DFT results

When PtSi3P2 (P1) is calculated with r²SCAN, the magnetic moment is 0.00 μB per atom.

When Ca2Ga2GeO7 (P21) is calculated with r2SCAN+rVV10, the magnetic moment is 0.00 μB per atom.

When AgCdAlTe3 (Cc) is calculated with r2SCAN+rVV10, the magnetic moment is 0.00 μB per atom.

When RbBC4N4 (I41/a) is calculated with r2SCAN+rVV10, the magnetic moment is 0.00 μB per atom.